DFT results

Formula  Symmetry  System  Theory  Result
Sb2 Ti1 V5  P-4m2, tetragonal  -  optB86b-vdW  D(E) averaged from about 0.2 eV below to about 0.2 eV above E$_F$ 1.165 states/eV per atom
Ga1 Sb1 Si1  P-3m1, trigonal  -  r²SCAN  D(E) averaged from about 0.2 eV below to about 0.2 eV above E$_F$ 0.033 states/eV per atom
PtPbSeTe  Pmn21  -  optB88-vdW  D(E) averaged from about 0.2 eV below to about 0.2 eV above E$_F$ 0.474 states/eV per atom; G$_{Hill}$ 13.80 GPa; Hill-averaged Young's modulus 37.87 GPa; isotropic Poisson ratio (VRH) 0.372
Bi4 Cd1 Mg1 Sn2  I-4, tetragonal  -  PBEsol+D3(BJ)  D(E) averaged from about 0.2 eV below to about 0.2 eV above E$_F$ 0.057 states/eV per atom
TiMoN2  Pmmn  -  GGA-PBEsol  D(E) averaged from about 0.2 eV below to about 0.2 eV above E$_F$ 0.213 states/eV per atom; G$_{Hill}$ 215.4 GPa; Hill-averaged Young's modulus 532.7 GPa; isotropic Poisson ratio (VRH) 0.237; longitudinal sound velocity v$_l$ (polycrystalline) 9.104 km/s; speed of sound (shear waves, polycrystal) 5.347 km/s
Ru1 Sn2  I4/mcm, tetragonal  +2% biaxial strain in the (110) plane  DFT-LDA  D(E) averaged from about 0.2 eV below to about 0.2 eV above E$_F$ 0.620 states/eV per atom; energy relative to the unstrained structure 11.56 meV per atom; mean in-plane normal stress in the tension-positive convention 4.659 GPa
As2 Au1 Ti6  P-62m, hexagonal  -  GGA-PBEsol  D(E) averaged from about 0.2 eV below to about 0.2 eV above E$_F$ 0.703 states/eV per atom; G$_{Hill}$ 74.03 GPa; Hill-averaged Young's modulus 190.4 GPa; elastic stiffness coefficient c$_{11}$ 253.9 GPa; elastic stiffness coefficient c$_{12}$ 111.2 GPa; elastic stiffness coefficient c$_{13}$ 104.0 GPa
Co$_3$N (tricobalt nitride)  P6$_3$22, hexagonal  -  r²SCAN  D(E) averaged from about 0.2 eV below to about 0.2 eV above E$_F$ 0.930 states/eV per atom; spin polarization around the Fermi energy -68.92 %; maximum spin magnetic moment on a single atom 1.310 Bohr magnetons